Simulation summary

| compound | symmetry | functional | remark | result |
|---|---|---|---|---|
| Mg3CdZn2Se6 | Cm | PET-MAD-S 1.6 (machine-learned potential) | - | lowest q = 0 optical phonon frequency ν_opt (minus sign if imaginary) 46.90 cm-1 |
| PbAl4Pt | P4/mmm, #123 | PET-OMat-S (machine-learned potential) | doubtful: it relaxed to a cell whose proportions differ from the given one's by over 8% | lowest q = 0 optical phonon frequency ν_opt (minus sign if imaginary) 45.86 cm-1 |
| Cu3Au4Ru | Pmmm, #47 | PET-OMat-S (machine-learned potential) | - | lowest q = 0 optical phonon frequency ν_opt (minus sign if imaginary) -33.12 cm-1 |
| HfTi3Si2 | Fmm2 | PET-OMat-S (machine-learned potential) | - | lowest q = 0 optical phonon frequency ν_opt (minus sign if imaginary) 134.6 cm-1 |
| ZnPb2SeTe2 | I4/mmm, #139 | PET-OMat-S (machine-learned potential) | - | lowest q = 0 optical phonon frequency ν_opt (minus sign if imaginary) -112.7 cm-1 |
| NbPb2ScO6 | Amm2, #38 | PBEsol | - | lowest q = 0 optical phonon frequency ν_opt (minus sign if imaginary) 45.74 cm-1; mean high-frequency relative permittivity 6.303; static refractive index n(0) averaged over directions 2.511 |
| TaNbPt | Fmmm | HSE06 | - | lowest q = 0 optical phonon frequency ν_opt (minus sign if imaginary) 93.26 cm-1 |
| Ta4ReWTiMn | Pmm2 | PET-OMat-S (machine-learned potential) | - | lowest q = 0 optical phonon frequency ν_opt (minus sign if imaginary) 56.74 cm-1 |
| BeCdMg4S6 | P2/m, #10 | MACE-MPA-0 (machine-learned potential) | - | lowest q = 0 optical phonon frequency ν_opt (minus sign if imaginary) -301.5 cm-1 |
| VTaNb2Si4Sb4 | I4mm, #107 | PET-OMat-S (machine-learned potential) | - | lowest q = 0 optical phonon frequency ν_opt (minus sign if imaginary) 106.5 cm-1 |
| MnPbNaH6 | F-43m, #216 | MACE-MPA-0 (machine-learned potential) | - | lowest q = 0 optical phonon frequency ν_opt (minus sign if imaginary) -100.3 cm-1 |
| CrZrMg2N4 | P2/m, #10 | PET-OMat-S (machine-learned potential) | - | lowest q = 0 optical phonon frequency ν_opt (minus sign if imaginary) -88.18 cm-1 |